We ran r2SCAN+rVV10 on the reaction TiCl4 → TiCl3* + Cl* (dissociative adsorption) on Ag(111) clean surface (lateral cell area of 1.15 nm²) (remark: a structure isn't fully relaxed) and found that its Bader charge of reacting Ag (TS) is 0.13 e, its Bader charge of reacting Ti (TS) is 1.80 e and its Bader charge of reacting Cl (TS) is -0.59 e.